DFT results

[PBE0] triclinic Y2SnTe4 [P-1], P-1 order: calculated energy gap = 1.82 eV
[BEEF-vdW] hexagonal ZrAgZn [P-62m], +2.4% shear strain between [0001] and [1-100]: calculated energy gap = 0.00 eV
[DFT-r2SCAN] rhombohedral In4BNAs4 [R3m]: calculated energy gap = 0.00 eV
[HLE17] monoclinic ZrSn2S4Se2 [C2/m]: calculated energy gap = 0.68 eV
[DFT-r2SCAN] orthorhombic Lu5TiZn6 [Immm]: calculated energy gap = 0.00 eV
[DFT-HSE06] trigonal TiNbMn4 [P-3m1]: calculated energy gap = 0.00 eV
[HSE06+D3] triclinic C6H10N4O [P-1]: calculated energy gap = 5.11 eV
[DFT-HSE06] hexagonal W2GaC [P63/mmc]: calculated energy gap = 0.00 eV